Simulation summary

| Compound | Symmetry | System | Method | Remark | ΔHf [eV/atom] | measured |
|---|---|---|---|---|---|---|
| YAlO3 | R-3c, No. 167 | - | RPBE | - | -3.09 | YAlO3 (perovskite, Pnma): formation enthalpy -1813.4 kJ/mol, or -3.7589 eV/atom (298 K) |
| RuNiAl2 | P4/mmm | - | PBEsol | - | -0.69 | - |
| Bi3SbS2Te4 | Cm, No. 8 | nanosheet, layer count 1 | SevenNet-0+D3(BJ) (machine-learned potential) | - | -0.22 | - |
| Nb2O5 | Pmmn, No. 59 | - | RPBE | doubtful: it includes the strain energy of another functional's geometry | -2.55 | Nb2O5 (monoclinic): formation enthalpy -1897 kJ/mol (298 K) |
| Sc3InGaN5 | Cm | - | PET-OMAD-S (machine-learned potential) | - | -1.22 | - |
| Bi4SeS5 | Pm, No. 6 | - | r2SCAN+D4 | - | -0.48 | - |
| WC-type NbN | P-6m2, No. 187 | - | PET-MAD-S 1.6 (machine-learned potential) | - | -1.37 | NbN (phase not stated): formation enthalpy -56.2 kcal/mol (298 K) |
| WMoS3Se | Cm, No. 8 | - | rev-vdW-DF2 | doubtful: it includes the strain energy of another functional's geometry | -0.91 | - |